{"formula": "Sc3CoCu2", "sg": "Cmmm", "case": "neutral Sc vacancy (8-fold site), 24-atom cell, from the pure elements", "xc": "SevenNet-0 (machine-learned potential)", "defect formation energy [eV]": 0.97}
{"formula": "Ni5Ga6", "sg": "C2/m", "case": "neutral O interstitial (O_i), 33-atom supercell, Ni-rich conditions", "xc": "PBEsol", "remark": "doubtful: it relaxed to a cell whose proportions differ from the given one's by over 8%", "defect formation energy [eV]": 0.21}
{"formula": "HfTiNbSi6", "sg": "Cm", "case": "neutral Si vacancy (next to 4 Hf, 1 Nb and 4 Si), 36-atom cell, from the pure elements", "xc": "r2SCAN", "defect formation energy [eV]": 2.05}
{"formula": "MgSc3Pt2", "sg": "Pmc21", "case": "neutral Mg-on-Pt antisite (next to 4 Mg and 5 Sc), 24-atom cell, from the pure elements", "xc": "PET-OMAD-S (machine-learned potential)", "defect formation energy [eV]": 3.23}
{"formula": "Nb3W", "sg": "R-3m", "case": "neutral W monovacancy (V_W), 32-atom supercell, Nb-rich conditions", "xc": "HSE06", "remark": "doubtful: it includes the strain energy of another functional's geometry", "defect formation energy [eV]": 3.66}
{"formula": "Sr2Au3CuGa4", "sg": "C222", "case": "neutral Cu interstitial (Cu_i), 30-atom cell, chemical potentials of the pure elements", "xc": "PET-OMAD-S (machine-learned potential)", "remark": "doubtful", "defect formation energy [eV]": 1.08}
{"formula": "TiW", "sg": "Pmmn", "case": "neutral Ti-on-W antisite (Ti_W) (next to 12 Ti and 2 W), 32-atom supercell, Ti-rich conditions", "xc": "HSE06", "remark": "doubtful: it includes the strain energy of another functional's geometry", "defect formation energy [eV]": 0.47}
{"formula": "La4SbP2Se", "sg": "P2/m", "case": "neutral Sb-on-Se antisite (Sb_Se), 32-atom cell, chemical potentials of the pure elements", "xc": "HSE06", "remark": "doubtful: it includes the strain energy of another functional's geometry", "defect formation energy [eV]": 1.72}
{"formula": "YMo6Se8", "sg": "R-3", "case": "neutral Mo vacancy, 30-atom cell, from the pure elements", "xc": "r2SCAN", "defect formation energy [eV]": 2.26}
{"formula": "YIr6Ge3Si", "sg": "P-6m2", "case": "neutral Ir monovacancy (V_Ir) (12-fold site), 33-atom cell, chemical potentials of the pure elements", "xc": "r²SCAN+D3(BJ)+SOC", "remark": "doubtful: it includes the strain energy of another functional's geometry", "defect formation energy [eV]": 1.28}
{"formula": "CaZn4Si3", "sg": "P4/mmm", "case": "neutral Si interstitial, 32-atom cell, from the pure elements", "xc": "PBEsol", "defect formation energy [eV]": 2.21}
{"formula": "ZrGaAl", "sg": "Pnma", "case": "neutral Zr interstitial (Zr_i), 24-atom cell, chemical potentials of the pure elements", "xc": "HSE06", "remark": "doubtful: it includes the strain energy of another functional's geometry", "defect formation energy [eV]": 6.64}
{"formula": "Co3NiSiGe", "sg": "Pmn21", "case": "neutral Si monovacancy (V_Si), 24-atom cell, chemical potentials of the pure elements", "xc": "PET-OMat-S (machine-learned potential)", "defect formation energy [eV]": 2.73}
{"formula": "CrRh6Ga", "sg": "P4/mmm", "case": "neutral Cr-on-Ga antisite, 32-atom cell, from the pure elements", "xc": "r2SCAN", "defect formation energy [eV]": 0.63}
{"formula": "ZrNbTe4", "sg": "P-3m1", "case": "neutral Zr monovacancy (V_Zr), 24-atom cell, chemical potentials of the pure elements", "xc": "r2SCAN", "remark": "doubtful: it includes the strain energy of another functional's geometry", "defect formation energy [eV]": 4.83}
{"formula": "Zr2PtPdGa2", "sg": "P-6m2", "case": "neutral Zr vacancy, 36-atom cell, from the pure elements", "xc": "PBEsol", "remark": "doubtful", "defect formation energy [eV]": 2.50}